bare monoclinic HfO2(-111), Zr atom (bonded to 4 N, and to 2 O of the surface) of intact adsorbed Zr(NMe2)4, coverage 0.76 per nm² by PBEsol ΔSCF on r2SCAN+rVV10 geometries (remark: its lab check passed, but had no case like this; its calibration, in a metal, may not carry over; less sure for a transition metal in a compound) -> Zr 3d5/2 BE (vs. E<sub>vac</sub> of the adsorbate-free surface, one-point calibration to experiment) 185.49 eV